Computed values

DFT-r2SCAN gives B1 ScS a difference in reflectivity between polarization directions at a wavelength of 555 nm of 0 points.